Relaxed structures from a DFT study of cleavage through a sheet of Cr on Ru sites in the (0001) plane of Ru (P63/mmc); 3.95 Cr per nm² or 1 per 4 primitive cells of the plane, neutral cell, cut between atomic planes 2.13 Å apart

They can include metastable forms, forms that only their symmetry keeps from distorting, and reference structures, such as a clean host or a free molecule. Many lattices were held, and may come from another functional. Learned potentials proposed many of the starting structures, and made any amorphous part.

A slab (1 Cr and 31 Ru atoms, net moment 1.7 μB), relaxed in r2SCAN with the first 8 atoms held:
32
Lattice="5.4084 0 0 2.7042 4.6838 0 0 0 27.4" pbc="T T F"
Ru 1.353 0.78 12.641
Ru 4.057 0.78 12.641
Ru 2.705 3.122 12.641
Ru 5.41 3.122 12.641
Ru 2.705 1.561 14.771
Ru 5.41 1.561 14.771
Ru 4.057 3.903 14.771
Ru 6.762 3.903 14.771
Ru 2.704 1.562 6.338
Ru 5.411 1.562 6.338
Ru 4.057 3.903 6.343
Ru 6.762 3.901 6.338
Ru 1.353 0.781 8.38
Ru 4.057 0.78 8.386
Ru 2.705 3.122 8.38
Ru 5.41 3.122 8.38
Ru 2.706 1.561 10.518
Ru 5.409 1.561 10.518
Ru 4.057 3.903 10.518
Ru 6.762 3.904 10.518
Ru 1.353 0.774 16.885
Ru 4.057 0.78 16.897
Ru 2.711 3.126 16.885
Ru 5.404 3.126 16.885
Ru 2.716 1.555 19.019
Ru 5.399 1.555 19.019
Ru 4.057 3.903 19.028
Ru 6.762 3.915 19.019
Ru 1.353 0.794 21.073
Cr 4.057 0.78 21.144
Ru 2.693 3.115 21.073
Ru 5.422 3.115 21.073

A periodic cell of the crystal with a sheet of the guest (CrRu31, net moment 0.3 μB), relaxed in r2SCAN:
{"group": "P-6m2", "cell": {"a": 5.408, "c": 16.977}, "sites": [["Cr", "1c", "1/3", "2/3", 0], ["Ru", "1d", "1/3", "2/3", 0.5], ["Ru", "2g", 0, 0, 0.1247], ["Ru", "2g", 0, 0, 0.3748], ["Ru", "2h", "1/3", "2/3", 0.2494], ["Ru", "3j", 0.3312, 0.1656, 0], ["Ru", "3k", 0.333, 0.1665, 0.5], ["Ru", "6n", 0.0001, 0.5001, 0.375], ["Ru", "6n", 0.0011, 0.5006, 0.1249], ["Ru", "6n", 0.3324, 0.1662, 0.2502]]}
